| Compound | Space group | System | Functional | Theoretical band gap [eV] | measured |
|---|---|---|---|---|---|
| Na2O | P-3m1 | - | PBE0 | 2.53 | - |
| tetragonal TaMoGa intermetallic | I4mm | - | HSE06 | 0.00 | - |
| cubic cobalt platinum nitride Co3PtN | Pm-3m | -2% biaxial strain parallel to (001) | PBEsol+DMFT | 0.00 | - |
| beta-MoB | Cmcm | +1.2% biaxial strain parallel to (100) | WC | 0.00 | unstrained MoB (β, Cmcm): band gap 0 eV (metallic, no gap) |
| rhombohedral Ge2TiNbO6 | R3 | - | r2SCAN | 0.00 | - |
| orthorhombic calcium sulfide CaS2 | Cmcm | - | HISS | 2.13 | - |
| monoclinic vanadium molybdenum ruthenium nitride V2MoRuN2 | C2 | - | TPSS | 0.00 | - |
| LiNO3 | R32 | - | r2SCAN | 3.32 | - |